Computed values

Q: What does r2SCAN give for Sc4CI5 (C2/m)?
A: The mean ε2 of the transitions between bands from 800 to 2500 nm is 4.0, the mean absorption of a small sphere in water from 700 to 1350 nm is 7.7 μm² per μm³ and the mean absorption of a small sphere in water from 400 to 700 nm is 8.9 μm² per μm³.

Q: What does r2SCAN give for CsW2O6 (Fd-3m)?
A: The mean ε2 of the transitions between bands from 800 to 2500 nm is 5.9, the mean absorption of a small sphere in water from 700 to 1350 nm is 11.6 μm² per μm³ and the mean absorption of a small sphere in water from 400 to 700 nm is 1.3 μm² per μm³.

Q: What does r2SCAN give for Sc2Sn7 (Immm)?
A: The mean ε2 of the transitions between bands from 800 to 2500 nm is 66.8, the mean absorption of a small sphere in water from 700 to 1350 nm is 2.7 μm² per μm³ and the mean absorption of a small sphere in water from 400 to 700 nm is 12.7 μm² per μm³.

Task: estimate the r2SCAN result for ScSn (I41/amd).
Answer: mean ε2 of the transitions between bands from 800 to 2500 nm 23.8, mean absorption of a small sphere in water from 700 to 1350 nm 6.2 μm² per μm³ and mean absorption of a small sphere in water from 400 to 700 nm 14.1 μm² per μm³

Q: What does r2SCAN+rVV10 give for LuRh3 (Pm-3m)?
A: The mean ε2 of the transitions between bands from 800 to 2500 nm is 58.9, the mean absorption of a small sphere in water from 700 to 1350 nm is 1.9 μm² per μm³ and the mean absorption of a small sphere in water from 400 to 700 nm is 19.2 μm² per μm³.

Task: estimate the r2SCAN result for Mg7Mo5Rh8 (P4/mmm).
Answer: mean ε2 of the transitions between bands from 800 to 2500 nm 51.6, mean absorption of a small sphere in water from 700 to 1350 nm 3.8 μm² per μm³ and mean absorption of a small sphere in water from 400 to 700 nm 15.1 μm² per μm³

Task: estimate the r2SCAN result for CaNi2Si (Cmcm).
Answer: mean ε2 of the transitions between bands from 800 to 2500 nm 18.9, mean absorption of a small sphere in water from 700 to 1350 nm 5.9 μm² per μm³ and mean absorption of a small sphere in water from 400 to 700 nm 24.5 μm² per μm³

Q: What does r2SCAN give for Ca2Pt2Cd (Immm)?
A: The mean ε2 of the transitions between bands from 800 to 2500 nm is 16.6, the mean absorption of a small sphere in water from 700 to 1350 nm is 10.0 μm² per μm³ and the mean absorption of a small sphere in water from 400 to 700 nm is 20.8 μm² per μm³.

Q: What does r2SCAN give for MnIrGa (I-4m2)?
A: The mean ε2 of the transitions between bands from 800 to 2500 nm is 30.5, the mean absorption of a small sphere in water from 700 to 1350 nm is 3.5 μm² per μm³ and the mean absorption of a small sphere in water from 400 to 700 nm is 11.4 μm² per μm³.

Task: estimate the r2SCAN result for Li2MgIr (P-43m).
Answer: mean ε2 of the transitions between bands from 800 to 2500 nm 30.5, mean absorption of a small sphere in water from 700 to 1350 nm 4.1 μm² per μm³ and mean absorption of a small sphere in water from 400 to 700 nm 19.4 μm² per μm³

Q: What does r2SCAN give for Mg3Ag12Cd3Al2 (R32)?
A: The mean ε2 of the transitions between bands from 800 to 2500 nm is 68.5, the mean absorption of a small sphere in water from 700 to 1350 nm is 2.5 μm² per μm³ and the mean absorption of a small sphere in water from 400 to 700 nm is 11.7 μm² per μm³.

Task: estimate the r2SCAN result for CaNiAu2 (Cmcm).
Answer: mean ε2 of the transitions between bands from 800 to 2500 nm 28.5, mean absorption of a small sphere in water from 700 to 1350 nm 5.9 μm² per μm³ and mean absorption of a small sphere in water from 400 to 700 nm 18.9 μm² per μm³